Simulation summary

BaCr₂O₄ (Pmmn) by DFT (r2SCAN) => formation energy -2.63 eV per atom
ditantalum carbide (Pbcn) by DFT (r2SCAN) => formation energy -0.65 eV per atom; vs measured: Ta2C (α, hexagonal, P-3m1): formation enthalpy -197.6 kJ/mol (298 K)
Cu₇GaAl₄ (P1̄) by DFT (r2SCAN) => formation energy -0.18 eV per atom
TaNi₉Ge₂ (P4/mmm) by DFT (r2SCAN) => formation energy -0.28 eV per atom
Cr₄Sn₃Ru(PO₄)₈ (Cm) by hybrid DFT (HSE06) => formation energy -2.07 eV per atom
PbCu₂CdSe₃S (Cm) by DFT (r2SCAN) => formation energy -0.40 eV per atom
Ta₂CrB₂ (P4/mbm) by DFT (r2SCAN) => formation energy -0.73 eV per atom
ScTa₂S₆ (P3̄1m) by r2SCAN+rVV10 => formation energy -1.41 eV per atom
UWSi (Pnma) by DFT (r2SCAN) => formation energy -0.30 eV per atom
magnesium carbodiimide (R3̄m) by r2SCAN+rVV10 => formation energy -0.79 eV per atom; vs measured: formation enthalpy -0.661 eV/atom (298 K)
Sc3Ge7 (Cmmm) by DFT (PBEsol) => formation energy -0.56 eV per atom
Ni₂₇ZnSi₂₆ (Pm3̄m) by DFT (r2SCAN) => formation energy -0.26 eV per atom